| crystal | space group | theory | R(450 nm) [%] | R(550 nm) [%] | R(633 nm) [%] | R(650 nm) [%] |
|---|---|---|---|---|---|---|
| Mg2Ir3PtGe4 | P-4m2 | r2SCAN | 54 | 55 | 52 | 52 |
| Sr3Al2Sn3 | Cmcm | r2SCAN | 54 | 50 | 47 | 46 |
| Cr2MnSi | Immm | r2SCAN | 57 | 57 | 57 | 57 |
| Mg8In3 | C2/m | r2SCAN | 87 | 86 | 85 | 85 |
| Sc2Pd2Al3 | C2/m | r2SCAN | 48 | 51 | 57 | 58 |
| Nb4GeC2N | P-6m2 | r2SCAN | 50 | 52 | 54 | 54 |
| Fe2CoSn3 | Cmmm | r2SCAN | 49 | 52 | 56 | 58 |
| TiV3Ga2C2 | P3m1 | r2SCAN | 50 | 50 | 48 | 49 |